When ε-iron monosilicide (P2_13) is calculated with r²SCAN, the density is 6.36 g/cm³, the energy above competing phases is -18 meV/atom, the cohesive energy is 4.94 eV/atom and the states at Fermi level is 0.33 per eV per atom. When it is measured, the density is 6.1 g/cm³ (cubic, 298 K). We ran an optimally tuned hybrid with spin-orbit coupling on In5RhTe3O18 (C2) and found that its calculated band gap is 2.5 eV.